Simulation summary

Calculations on a (11-20)-oriented surface of CuPt-ordered Ga$_2$PAs (4.0 Å film) with PET-OMat-S (machine-learned potential) yield an E$_{surf}$ of 0.5 J/m^2.

Calculations on the (100) surface of Li4AgCl5 (space group I4/mmm) (3.7 Å film) with DFT (PBEsol) yield an E$_{surf}$ of 0.3 J/m^2.

With DFT (r2SCAN), we obtain for a (110)-oriented surface of cubic TiTaRe$_2$ (space group #225) (4.5 Å film) (remark: doubtful: it includes the strain energy of another functional's geometry) an E$_{surf}$ of 3.2 J/m^2.

In the lab, Zr (α (hcp), P63/mmc) shows a mean surface energy of 1.9 J/m². With PET-MAD-S 1.6 (machine-learned potential), we obtain for a (10-11)-oriented surface of α-Zr (space group #194) (14.8 Å film) an E$_{surf}$ of 1.8 J/m^2.

With DFT (PBEsol), we obtain for a (010)-oriented surface of monoclinic WMoSi$_4$ (space group #11) (9.0 Å film) an E$_{surf}$ of 2.5 J/m^2.

Calculations on the (110) surface of BaSrO2 (space group P4/mmm) (10.7 Å film) with revPBE yield an E$_{surf}$ of 0.4 J/m^2.

Calculations on a (001)-oriented surface of low-temperature covellite (CuS) (5.5 Å film) with DFT (PBE) yield an E$_{surf}$ of 0.6 J/m^2.

With EAM (force field), we obtain for a (10-10)-oriented surface of trigonal CuAl$_3$ (space group #164) (7.3 Å film) an E$_{surf}$ of 0.9 J/m^2.

In experiments on Al (fcc, Fm-3m), the mean surface energy is 1.085 J/m² (polycrystal). Calculations on a (111)-oriented surface of fcc Al (18.7 Å film) with DFT (r2SCAN) yield an E$_{surf}$ of 0.9 J/m^2.

With r2SCAN+SOC, we obtain for the (110) surface of ScTaRu2 (space group Fm-3m) (6.7 Å film) (remark: doubtful: it includes the strain energy of another functional's geometry) an E$_{surf}$ of 2.6 J/m^2.

Calculations on the (010) surface of TiSiO4 (space group Cmmm) (12.6 Å film) with DFT (PBEsol) yield an E$_{surf}$ of 1.1 J/m^2.

Calculations on a (110)-oriented surface of tetragonal CsRbCl$_2$ (space group #123) (13.5 Å film) with PBE+D3(BJ) (remark: doubtful: it includes the strain energy of another functional's geometry) yield an E$_{surf}$ of 0.2 J/m^2.

With DFT (PBE), we obtain for a (100)-oriented surface of tetragonal SnCO$_4$ (space group #82) (4.8 Å film) an E$_{surf}$ of 0.5 J/m^2.

Calculations on a (100)-oriented surface of ε-Cu$_3$Sn (space group #59) (6.4 Å film) with DFT (LDA) (remark: doubtful: it includes the strain energy of another functional's geometry) yield an E$_{surf}$ of 1.5 J/m^2.

Calculations on a (001)-oriented surface of orthorhombic Hf$_3$C$_2$N (space group #71) (4.8 Å film) with DFT (PBEsol) yield an E$_{surf}$ of 4.3 J/m^2.

Calculations on a (11-20)-oriented surface of rhombohedral BiSb (space group #160) (11.1 Å film) with DFT (PBE) (remark: doubtful: it includes the strain energy of another functional's geometry) yield an E$_{surf}$ of 0.3 J/m^2.

Calculations on a (111)-oriented surface of antifluorite Mg$_2$Ge (space group #225) (11.1 Å film) with PBEsol+D3(BJ) yield an E$_{surf}$ of 1.0 J/m^2.

Calculations on the (100) surface of MgZnHgTe3 (space group Imm2) (4.5 Å film) with PET-OMAD-S (machine-learned potential) yield an E$_{surf}$ of 0.2 J/m^2.

With MACE-MPA-0 (machine-learned potential), we obtain for a (100)-oriented surface of tetragonal RuO$_2$ (space group #136) (4.5 Å film) an E$_{surf}$ of 1.3 J/m^2.

With DFT (PBEsol), we obtain for a (10-10)-oriented surface of hexagonal HfMoP (space group #189) (11.9 Å film) an E$_{surf}$ of 2.5 J/m^2.

Calculations on a (11-20)-oriented surface of PdCoO$_2$ delafossite (8.4 Å film) with PET-OMat-S (machine-learned potential) yield an E$_{surf}$ of 1.2 J/m^2.

With PBEsol+D3(BJ), we obtain for a (11-20)-oriented surface of rhombohedral RbAsF$_6$ (space group #148) (3.8 Å film) (remark: doubtful: it includes the strain energy of another functional's geometry) an E$_{surf}$ of 0.2 J/m^2.

With rev-vdW-DF2, we obtain for a (11-20)-oriented surface of rhombohedral BeGeAs$_2$ (space group #160) (7.6 Å film) (remark: doubtful: it includes the strain energy of another functional's geometry) an E$_{surf}$ of 0.9 J/m^2.

With MEAM (force field), we obtain for a (110)-oriented surface of B2 MgLi (14.5 Å film) an E$_{surf}$ of 0.6 J/m^2.

With DFT (r2SCAN), we obtain for a (100)-oriented surface of monoclinic HfTi$_5$N$_6$ (space group #12) (6.5 Å film) an E$_{surf}$ of 1.7 J/m^2.

With PET-OMAD-S (machine-learned potential), we obtain for a (001)-oriented surface of rutile VO$_2$ (space group #136) (6.8 Å film) an E$_{surf}$ of 1.4 J/m^2.

Calculations on a (11-20)-oriented surface of rhombohedral ScGaN$_2$ (space group #166) (6.2 Å film) with DFT (LDA) yield an E$_{surf}$ of 2.3 J/m^2.

Calculations on a (010)-oriented surface of orthorhombic HfWO$_4$ (space group #65) (10.4 Å film) with DFT (r2SCAN) yield an E$_{surf}$ of 1.1 J/m^2.

With PET-OMat-S (machine-learned potential), we obtain for the (11-20) surface of NaHg2 (space group P6/mmm) (10.3 Å film) an E$_{surf}$ of 0.3 J/m^2.

Calculations on a (010)-oriented surface of orthorhombic YIn$_2$N$_3$ (space group #71) (9.6 Å film) with DFT (PBEsol) yield an E$_{surf}$ of 0.9 J/m^2.

With PET-MAD-S 1.6 (machine-learned potential), we obtain for a (100)-oriented surface of alpha-As$_2$Te$_3$ (7.0 Å film) an E$_{surf}$ of 0.1 J/m^2.

With PBE+D3(BJ), we obtain for a (11-20)-oriented surface of trigonal AgGaSeTe (space group #156) (9.6 Å film) (remark: doubtful: it includes the strain energy of another functional's geometry) an E$_{surf}$ of 0.1 J/m^2.